DFT results

Calculations on the gas-phase DEA reaction WBr2 + e⁻ → WBr + Br⁻ with CCSD(T)//ωB97X-D3(BJ) (remark: not checked against measurements) yield a thermodynamic threshold (T = 0 K) of 0.60 eV.
Calculations on dissociative electron attachment to gas-phase SeBr(NH2) forming NH2⁻ and SeBr with B2GP-PLYP-D3(BJ)//ωB97X-D3(BJ) (remark: not checked against measurements) yield a thermodynamic threshold (T = 0 K) of 1.83 eV.
With PBE0-D3(BJ)//ωB97X-D3(BJ), we obtain for the gas-phase dissociative ionization e⁻ + AlCl3(CO) → AlCl2(CO)⁺ + Cl + 2 e⁻ (remark: not checked against measurements) a thermodynamic threshold (T = 0 K) of 12.08 eV.
With B2GP-PLYP-D3(BJ)//ωB97X-D3(BJ), we obtain for the gas-phase dissociative electron attachment e⁻ + GeClBr → GeCl⁻ + Br (remark: not checked against measurements) a thermodynamic threshold (T = 0 K) of 2.23 eV.
Calculations on the gas-phase dissociative ionization e⁻ + FeH(CO)3 → FeH(CO)2 + CO⁺ + 2 e⁻ with B2GP-PLYP-D3(BJ)//ωB97X-D3(BJ) (remark: not checked against measurements; a ground state's spin is unsure; spin-contaminated) yield a thermodynamic threshold (T = 0 K) of 16.52 eV.
With B2GP-PLYP-D3(BJ)//ωB97X-D3(BJ), we obtain for dissociative electron ionisation of an isolated W(CF3)Cl5 molecule giving neutral W(CF3)Cl4, Cl⁺ and 2 outgoing electrons (remark: not checked against measurements) a thermodynamic threshold (T = 0 K) of 15.25 eV.
Calculations on the gas-phase dissociative ionization e⁻ + Hf(vinyl)(OMe)3 → Hf(vinyl)(OMe)2⁺ + OCH3 + 2 e⁻ with PBE0-D3(BJ)//ωB97X-D3(BJ) (remark: not checked against measurements) yield a thermodynamic threshold (T = 0 K) of 10.80 eV.
With CCSD(T)//ωB97X-D3(BJ), we obtain for the gas-phase dissociative electron attachment e⁻ + BMe2(NEtMe) → BMe2⁻ + NEtMe (remark: not checked against measurements) a thermodynamic threshold (T = 0 K) of 5.16 eV.
Calculations on the gas-phase ion-pair formation e⁻ + MoF(OH) → MoF⁺ + OH⁻ + e⁻ with ωB97M-V//ωB97X-D3(BJ) (remark: not checked against measurements) yield a thermodynamic threshold (T = 0 K) of 10.33 eV.
Calculations on dissociative electron ionisation of an isolated PCl2Br molecule giving neutral PCl2, Br⁺ and 2 outgoing electrons with CCSD(T)//ωB97X-D3(BJ) (remark: not checked against measurements) yield a thermodynamic threshold (T = 0 K) of 14.23 eV.
Calculations on the gas-phase dissociative electron attachment e⁻ + Cu(OEt) → Cu + OEt⁻ with B2GP-PLYP-D3(BJ)//ωB97X-D3(BJ) (remark: not checked against measurements) yield a thermodynamic threshold (T = 0 K) of 0.93 eV.
Calculations on the gas-phase dissociative ionization e⁻ + SiH2FCl → SiH2F⁺ + Cl + 2 e⁻ with r²SCAN-D4//ωB97X-D3(BJ) (remark: not checked against measurements) yield a thermodynamic threshold (T = 0 K) of 13.06 eV.
Calculations on dissociative electron ionisation of an isolated RhH(PF3)2 molecule giving neutral Rh(PF3)2, H⁺ and 2 outgoing electrons with PBE0-D3(BJ)//ωB97X-D3(BJ) (remark: not checked against measurements) yield a thermodynamic threshold (T = 0 K) of 16.31 eV.
Calculations on the gas-phase dissociative electron attachment e⁻ + HfCpF2 → HfCpF⁻ + F with CCSD(T)//ωB97X-D3(BJ) (remark: not checked against measurements) yield a thermodynamic threshold (T = 0 K) of 6.06 eV.
Calculations on the gas-phase ion-pair formation e⁻ + CrS3 → CrS2⁺ (rearranged) + S⁻ + e⁻ with PBE0-D3(BJ)//ωB97X-D3(BJ) (remark: not checked against measurements) yield a thermodynamic threshold (T = 0 K) of 7.49 eV.
With ωB97M-V//ωB97X-D3(BJ), we obtain for the gas-phase dissociative electron attachment e⁻ + Mo(EtCp)2H2 → Mo(EtCp)2H⁻ + H (remark: not checked against measurements) a thermodynamic threshold (T = 0 K) of 2.15 eV.
With ωB97M-V//ωB97X-D3(BJ), we obtain for the gas-phase dissociative ionization e⁻ + dmbd → CH3C(CH2)C(CH2)2⁺ + H + 2 e⁻ (parent molecule: 2,3-dimethyl-1,3-butadiene) a thermodynamic threshold (T = 0 K) of 11.56 eV.
With CCSD(T)//ωB97X-D3(BJ), we obtain for the formation of the AsH3⁺/NiCl2⁻ ion pair in electron collisions with free NiCl2(AsH3) molecules (remark: not checked against measurements) a thermodynamic threshold (T = 0 K) of 7.28 eV.
With PBE0-D3(BJ)//ωB97X-D3(BJ), we obtain for the electron-induced dipolar dissociation of gaseous TaO2H into O⁻ and Ta(O)H⁺ (remark: not checked against measurements; a ground state's spin is unsure) a thermodynamic threshold (T = 0 K) of 13.48 eV.
Calculations on the H-loss channel forming GeO⁻ in DEA to gaseous Ge(O)H with ωB97M-V//ωB97X-D3(BJ) (remark: not checked against measurements) yield a thermodynamic threshold (T = 0 K) of 0.40 eV.
With CCSD(T)//ωB97X-D3(BJ), we obtain for the gas-phase dissociative electron attachment e⁻ + IrMe3 → IrMe2⁻ + CH3 (remark: not checked against measurements; a ground state's spin is unsure) a thermodynamic threshold (T = 0 K) of 1.52 eV.
Calculations on dissociative electron ionisation of an isolated VOF3 molecule giving neutral VF3, O⁺ and 2 outgoing electrons with CCSD(T)//ωB97X-D3(BJ) (remark: not checked against measurements; some of this molecule's thresholds have a large triples correction) yield a thermodynamic threshold (T = 0 K) of 19.48 eV.
Calculations on dissociative electron ionisation of an isolated BrO2 molecule giving neutral BrO, O⁺ and 2 outgoing electrons with ωB97M-V//ωB97X-D3(BJ) (remark: not checked against measurements) yield a thermodynamic threshold (T = 0 K) of 15.69 eV.
Calculations on the gas-phase dissociative electron attachment e⁻ + NEtMe → NEt⁻ + CH3 (parent molecule: ethylmethylaminyl radical) with ωB97M-V//ωB97X-D3(BJ) (remark: not checked against measurements) yield a thermodynamic threshold (T = 0 K) of 2.93 eV.